{"formula": "In-Ga-Zn oxide (amorphous, 4:2:3 metal atomic ratio)", "case": "O atom (neighbours Ga at 1.89 Å (which has 4 O), Ga at 2.11 Å (5 O), In at 2.16 Å (5 O), Zn at 2.17 Å (4 O); 1.68 Å from the defect) at an O vacancy (charge +2; the missing O was bonded to 1 In, 1 Ga and 1 Zn; nearest metals Zn at 2.0 Å, Ga at 2.5 Å, In at 2.5 Å, Zn at 3.2 Å and Ga at 3.6 Å)", "xc": "HSE06 ΔSCF on r2SCAN geometries", "remark": "not checked against measurements; a learned potential made the glass; without the cell's charged background, about 0.2 eV higher per unit of positive charge", "core-electron binding energy shift ΔCEBE of O 1s from the O mean in the defect-free film [eV]": 1.38}
{"formula": "In-Zn-O in the amorphous phase (In:Zn at. ratio 1:1)", "case": "O atom (neighbours Zn at 1.93 Å (which has 4 O), Zn at 1.98 Å (3 O), In at 2.18 Å (5 O), In at 2.44 Å (5 O); 2.83 Å from the defect) at an O vacancy holding two H (charge 0; as two H on metals; the missing O was bonded to 2 In and 1 Zn; nearest metals Zn at 1.9 Å, In at 2.0 Å, In at 2.1 Å, In at 3.1 Å and In at 3.4 Å)", "xc": "LAK ΔSCF on r2SCAN geometries", "remark": "not checked against measurements; a learned potential made the glass; includes a lasting rearrangement of the glass", "core-electron binding energy shift ΔCEBE of O 1s from the O mean in the defect-free film [eV]": 0.08}
{"formula": "amorphous InGaZnO4 (cooled at 270 K/ps)", "case": "O atom (neighbours Ga at 1.87 Å (which has 4 O), Ga at 1.88 Å (4 O), In at 2.13 Å (4 O)), defect-free, quenched sample 1", "xc": "r2SCAN ΔSCF", "remark": "not checked against measurements; a learned potential made the glass", "core-electron binding energy shift ΔCEBE of O 1s from the O mean in the defect-free film [eV]": 0.79}
{"formula": "SiO2 on Si(110) (model 2)", "case": "O atom (bonded to 2 Si at 1.61 Å with an angle of 123°; 3.5 Å from the defect's centre; 0.4 Å into the amorphous SiO2 from the interface) at a Si dangling bond (backed by three Si, a centre of the Pb family) (charge +1; 2.6 Å into the Si from the interface) in a stack", "xc": "r2SCAN ΔSCF on HSE06 geometries", "remark": "atoms' shifts narrowly missed their lab check; one small model of the interface", "ΔBE(O 1s) vs. the interior mean of defect-free amorphous SiO2 [eV]": -0.65}
{"formula": "monoclinic HfO2(010) between W(110) electrodes with 5.6 more O per nm²", "case": "O atom (bonded to 1 Al at 1.89 Å, 1 W at 2.01 Å and 1 Hf at 2.09 Å; bonded to the added Al; 2.0 Å into the monoclinic HfO2(010) from the electrode's outer plane) at Al on Hf's site (3.0 Å into the monoclinic HfO2(010) from the electrode's outer plane) in a stack", "xc": "LAK ΔSCF on r2SCAN geometries", "remark": "atoms' shifts narrowly missed their lab check; one small model of the interface", "EB(O 1s, with defect) − EB(O 1s, same atom without defect) [eV]": -0.27}
{"formula": "a-SiO2 with OH coverage of 4.1 nm⁻²", "case": "O atom (in a molecule with no bond to the surface; bonded to C and Si) of intact adsorbed Si(nPr)(OMe)3, coverage 0.69 per nm²", "xc": "HSE06 ΔSCF on r2SCAN+rVV10 geometries", "remark": "not checked against measurements; one small patch, and a learned potential made the glass; the surface is metastable, as it has a lower form", "core-level O 1s binding-energy shift (relative to O bonded to C and Si in gaseous Si(nPr)(OMe)3) [eV]": 0.12}
{"formula": "SiO2 on Si0.5Ge0.5(001) strained to Si", "case": "O atom (bonded to 2 Si at 1.61 to 1.63 Å with an angle of 167°; 1.6 Å from the defect's centre; 0.4 Å into the amorphous SiO2 from the interface) at a Si dangling bond (backed by one Ge, one O and one Si) (charge 0; spin moment 1 μB; 0.7 Å into the Si0.5Ge0.5 from the interface) in a stack", "xc": "r2SCAN ΔSCF on HSE06 geometries", "remark": "atoms' shifts narrowly missed their lab check; one small model of the interface; the alloy is an ordered stand-in; the mean of any spin-split line", "EB(O 1s, with defect) − EB(O 1s, same atom without defect) [eV]": -0.05}
{"formula": "rock-salt magnesium oxide", "case": "defect pair of H at an interstitial site and a Mg-site vacancy, charge -1, atom: O with 5 Mg at 1.99 to 2.05 Å, 2.2 Å from the defect", "xc": "r2SCAN ΔSCF", "remark": "such values missed their lab check", "change in oxygen 1s binding energy from its perfect-crystal value [eV]": -1.14, "initial-state component of the oxygen 1s XPS chemical shift, referenced to the defect-free host [eV]": -1.22, "core-hole screening component of the oxygen 1s XPS chemical shift vs. the defect-free crystal [eV]": 0.08}
{"formula": "α-Al2O3 (0001) (hydroxylated, bridging OH: 15.3 nm⁻²)", "case": "O atom (bonded to C and Hf; accepting an H bond from O; one of 4 alike) of intact adsorbed Hf(OEt)4, coverage 0.73 per nm²", "xc": "PBEsol ΔSCF on r2SCAN+rVV10 geometries", "remark": "not checked against measurements", "core-level O 1s binding-energy shift (relative to O bonded to C and Hf in gaseous Hf(OEt)4) [eV]": -0.75}
{"formula": "In-Ga-Zn oxide (amorphous, 3:1:1 metal atomic ratio)", "case": "O atom (of those within 4 Å) whose 1s level changes most at an O vacancy holding one H (charge +1)", "xc": "HSE06 ΔSCF on r2SCAN geometries", "remark": "not checked against measurements; a learned potential made the glass; without the cell's charged background, about 0.2 eV higher per unit of positive charge; some sites include a lasting rearrangement of the glass", "mean shift in O 1s core-electron binding energy (ΔCEBE) across 12 sites, measured from the oxygen average in the defect-free film [eV]": 0.18, "O 1s core-level binding energy shift relative to the O average in the defect-free film (minimum over 12 sites) [eV]": -0.36, "shift in O 1s core-electron binding energy (ΔCEBE) from the O average of the film without defects, maximum of 12 sites [eV]": 1.10}
{"formula": "Ga-Zn-O in the amorphous phase (Ga:Zn at. ratio 1:1)", "case": "O atom (of a hydroxyl; neighbours Ga at 1.91 Å (which has 5 O), Zn at 1.97 Å (3 O); H at 0.970 Å; 0.97 Å from the defect) at interstitial H (charge -1; as a hydroxyl; nearest metals Ga at 2.4 Å, Zn at 2.4 Å, Zn at 2.7 Å, Zn at 3.1 Å and Zn at 3.2 Å)", "xc": "LAK ΔSCF on r2SCAN geometries", "remark": "a learned potential made the glass; metals trap two of the electrons, and in HSE06 such forms are almost never as stable as charge +1; includes a lasting rearrangement of the glass; without the cell's charged background, about 0.2 eV higher per unit of positive charge", "core-electron binding energy shift ΔCEBE of O 1s from the O mean in the defect-free film [eV]": 1.32}
{"formula": "clean (010)-oriented NiSi surface (Pnma convention, b shorter than a and c)", "case": "O atom (bonded to W, and to Si of the surface) of intact adsorbed WOCl4, coverage 0.89 per nm²", "xc": "PBEsol ΔSCF on r2SCAN+rVV10 geometries", "remark": "not checked against measurements; the thin slab distorts; the surface is metastable, as it has a lower form; at best metastable, as a reacted form is lower", "ΔEB(O 1s) relative to W-bonded O in WOCl4 gas with the surface's pre-adsorption work function added [eV]": -2.98}
{"formula": "TiN(001)/m-HfO2(010)/TiN(001) stack", "case": "O atom (bonded to 1 Hf at 1.94 Å, 1 Ti at 2.00 Å and 1 Y at 2.10 Å; bonded to the added Y; 1.9 Å into the monoclinic HfO2(010) from the electrode's outer plane) at Y on Hf's site (2.8 Å into the monoclinic HfO2(010) from the electrode's outer plane) in a stack", "xc": "PBEsol ΔSCF on r2SCAN geometries", "remark": "atoms' shifts narrowly missed their lab check; one small model of the interface; the stack has a lower, rebuilt form", "EB(O 1s, with defect) − EB(O 1s, same atom without defect) [eV]": -0.54, "initial-state contribution to the O 1s core-level shift relative to the same atom without the defect [eV]": -0.48, "final-state relaxation contribution to the O 1s BE shift vs. the same atom with no defect [eV]": -0.06}
{"formula": "monoclinic hafnium oxide", "sg": "P21/c", "case": "defect pair of an O interstitial and an O interstitial, charge -2, atom: O with 1 O at 1.45 Å and 4 Hf at 2.08 to 2.74 Å, part of the defect", "xc": "HSE06 ΔSCF on r2SCAN geometries", "remark": "such values missed their lab check", "O 1s core-level binding energy shift relative to the average over O sites in the perfect crystal [eV]": 1.09}
{"formula": "a-Ga2O3", "case": "O atom (of those within 4 Å) whose 1s level changes most at an O vacancy holding one H (charge +1)", "xc": "r2SCAN ΔSCF", "remark": "not checked against measurements; a learned potential made the glass; without the cell's charged background, about 0.2 eV higher per unit of positive charge; some sites include a lasting rearrangement of the glass", "mean shift in O 1s core-electron binding energy (ΔCEBE) across 12 sites, measured from the oxygen average in the defect-free film [eV]": 0.38, "O 1s core-level binding energy shift relative to the O average in the defect-free film (minimum over 12 sites) [eV]": -1.04, "shift in O 1s core-electron binding energy (ΔCEBE) from the O average of the film without defects, maximum of 12 sites [eV]": 1.18}
{"formula": "In-Ga-Zn oxide (amorphous, 5:1:3 metal atomic ratio)", "case": "O atom (of a hydroxyl; neighbours Ga at 1.95 Å (which has 4 O), Zn at 1.96 Å (4 O), In at 2.43 Å (5 O); H at 1.082 Å; 1.08 Å from the defect) at interstitial H (charge -1; as a hydroxyl; nearest metals Zn at 2.4 Å, Ga at 2.5 Å, In at 2.6 Å, In at 2.7 Å and In at 2.8 Å)", "xc": "LAK ΔSCF on r2SCAN geometries", "remark": "a learned potential made the glass; metals trap two of the electrons, and in HSE06 such forms are almost never as stable as charge +1; without the cell's charged background, about 0.2 eV higher per unit of positive charge", "core-electron binding energy shift ΔCEBE of O 1s from the O mean in the defect-free film [eV]": 1.31}
{"formula": "amorphous HfO2 on amorphous Al2O3", "case": "O atom (bonded to 2 Al at 1.75 to 1.77 Å with an angle of 110°; 4.8 Å into the amorphous Al2O3 from the interface) in a stack", "xc": "HSE06 ΔSCF", "remark": "atoms' shifts narrowly missed their lab check; one small model of the interface; the band offset between the layers probably has the wrong sign", "EB − ⟨EB⟩ for O 1s (average taken inside the amorphous HfO2) [eV]": 0.33}
{"formula": "amorphous Al2O3 layer on beta-Ga2O3(-201)", "case": "O atom (bonded to 1 Al at 1.81 Å and 3 Ga at 2.02 to 2.12 Å; 1.3 Å into the β-Ga2O3 from the interface) in a stack", "xc": "PBEsol ΔSCF on HSE06 geometries", "remark": "atoms' shifts narrowly missed their lab check; one small model of the interface; the glass has partly ordered", "EB(O 1s) − mean EB(O 1s, β-Ga2O3 interior) [eV]": 0.13, "initial-state part of the O 1s shift (relative to the mean line inside the β-Ga2O3) [eV]": -0.08, "final-state (screening) part of the O 1s shift (relative to the mean line inside the β-Ga2O3) [eV]": 0.21}
{"formula": "amorphous SiO2 between Mo(110) electrodes with 1.8 more O per nm²", "case": "O atom (bonded to 1 Si at 1.66 Å and 2 Mo at 2.11 to 2.29 Å; 1.7 Å into the amorphous SiO2 from the electrode's outer plane) in a stack", "xc": "r2SCAN ΔSCF", "remark": "atoms' shifts narrowly missed their lab check; one small model of the interface; the stack has a lower, rebuilt form; the shift's zero is unsure by a few tenths of an eV", "O 1s CLS vs. mean BE in a-SiO2 at 3–5.5 Å from the metal [eV]": -1.94}
{"formula": "bare Ru(0001)", "case": "O atom (in C9H10O3Ru; bonded to C) of reacted tricarbonyl(2,3-dimethylbutadiene)ruthenium (split into C8H10O2Ru (on Ru) and CO (on Ru)), coverage 0.99 per nm²", "xc": "RPBE ΔSCF on r2SCAN+rVV10 geometries", "remark": "not checked against measurements; other products may be lower; a charge-transfer final state, so the main line may lie higher", "O 1s XPS chemical shift with respect to O bound to C in gas-phase Ru(DMBD)(CO)3, aligned to the vacuum level by adding the adsorbate-free surface's work function [eV]": -1.80}
{"formula": "Ga-Zn-O in the amorphous phase (Ga:Zn at. ratio 1:5)", "case": "O atom (of those within 4 Å) whose 1s level changes most at an O vacancy (charge +2)", "xc": "r2SCAN ΔSCF", "remark": "not checked against measurements; a learned potential made the glass; without the cell's charged background, about 0.2 eV higher per unit of positive charge; some sites include a lasting rearrangement of the glass", "mean shift in O 1s core-electron binding energy (ΔCEBE) across 8 sites, measured from the oxygen average in the defect-free film [eV]": 0.45, "O 1s core-level binding energy shift relative to the O average in the defect-free film (minimum over 8 sites) [eV]": -0.85, "shift in O 1s core-electron binding energy (ΔCEBE) from the O average of the film without defects, maximum of 8 sites [eV]": 1.28}
{"formula": "amorphous Al2O3 on amorphous InGaZn4O7", "case": "O atom (bonded to 3 Al at 1.76 to 1.84 Å; 2.2 Å from the defect's centre; 3.6 Å into the amorphous Al2O3 from the interface) at an O vacancy (charge 0; 5.1 Å into the amorphous Al2O3 from the interface) in a stack", "xc": "PBEsol ΔSCF on HSE06 geometries", "remark": "atoms' shifts narrowly missed their lab check; one small model of the interface", "EB(O 1s, with defect) − EB(O 1s, same atom without defect) [eV]": 0.21, "initial-state contribution to the O 1s core-level shift relative to the same atom without the defect [eV]": 0.55, "final-state relaxation contribution to the O 1s BE shift vs. the same atom with no defect [eV]": -0.34}
{"formula": "In-Ga-Zn oxide (amorphous, 4:1:1 metal atomic ratio)", "case": "O atom (neighbours Ga at 1.86 Å (which has 4 O), In at 2.06 Å (6 O), In at 2.17 Å (6 O); 3.73 Å from the defect) at an O vacancy holding one H (charge -1; as H on metal; the missing O was bonded to 3 In and 1 Ga; nearest metals In at 1.6 Å, In at 1.7 Å, In at 2.5 Å, In at 3.3 Å and In at 3.4 Å)", "xc": "LAK ΔSCF on r2SCAN geometries", "remark": "not checked against measurements; a learned potential made the glass; it may ionize in a larger cell; metals trap two of the electrons, and in HSE06 such forms are almost never as stable as charge +1; without the cell's charged background, about 0.2 eV higher per unit of positive charge", "core-electron binding energy shift ΔCEBE of O 1s from the O mean in the defect-free film [eV]": -0.43}
{"formula": "amorphous In-Ga-Zn oxide (In:Ga:Zn = 1:1:2)", "case": "O atom (neighbours Zn at 1.98 Å (which has 3 O), In at 2.08 Å (6 O), In at 2.16 Å (6 O); 3.37 Å from the defect) at an O vacancy (charge 0; the missing O was bonded to 1 In and 2 Zn; nearest metals In at 1.8 Å, Zn at 1.8 Å, Zn at 2.2 Å, Zn at 2.8 Å and In at 3.4 Å)", "xc": "r2SCAN ΔSCF", "remark": "not checked against measurements; a learned potential made the glass", "core-electron binding energy shift ΔCEBE of O 1s from the O mean in the defect-free film [eV]": -1.10}
{"formula": "Si(001) with an overlayer of Si4O5N2", "case": "O atom (bonded to 2 Si at 1.67 to 1.70 Å with an angle of 151°; 1.4 Å from the defect's centre; 0.1 Å into the Si from the interface) at a Si vacancy (charge 0; 0.6 Å into the Si from the interface) in a stack", "xc": "r2SCAN ΔSCF on HSE06 geometries", "remark": "atoms' shifts narrowly missed their lab check; one small model of the interface; atoms move off their sites", "EB(O 1s, with defect) − EB(O 1s, same atom without defect) [eV]": -0.13}
{"formula": "amorphous In-Ga-Zn oxide (In:Ga:Zn = 1:1:4)", "case": "O atom (neighbours Zn at 1.98 Å (which has 3 O), Zn at 1.98 Å (4 O), In at 2.09 Å (5 O), In at 2.18 Å (6 O); 2.69 Å from the defect) at an O vacancy holding two H (charge 0; as two H on metals; the missing O was bonded to 1 In and 3 Zn; nearest metals Zn at 1.9 Å, Zn at 2.1 Å, Zn at 2.3 Å, In at 2.6 Å and Zn at 3.1 Å)", "xc": "LAK ΔSCF on r2SCAN geometries", "remark": "not checked against measurements; a learned potential made the glass", "core-electron binding energy shift ΔCEBE of O 1s from the O mean in the defect-free film [eV]": 0.45}
{"formula": "bixbyite In2O3", "sg": "Ia-3", "case": "S on O's site, charge 0, atom: O with 4 In at 2.15 to 2.23 Å, 2.9 Å from the defect", "xc": "HSE06 ΔSCF on r2SCAN geometries", "remark": "such values missed their lab check", "change in oxygen 1s binding energy from its perfect-crystal value [eV]": -0.22}
{"formula": "amorphous In-Ga oxide (In:Ga = 1:2)", "case": "O atom (of a hydroxyl; neighbours Ga at 1.87 Å (which has 4 O), In at 2.17 Å (6 O); H at 1.016 Å; 1.02 Å from the defect) at interstitial H (charge +1; as a hydroxyl; nearest metals Ga at 2.3 Å, In at 2.5 Å, Ga at 2.7 Å, Ga at 2.8 Å and In at 3.1 Å)", "xc": "LAK ΔSCF on r2SCAN geometries", "remark": "a learned potential made the glass; without the cell's charged background, about 0.2 eV higher per unit of positive charge", "core-electron binding energy shift ΔCEBE of O 1s from the O mean in the defect-free film [eV]": 1.29}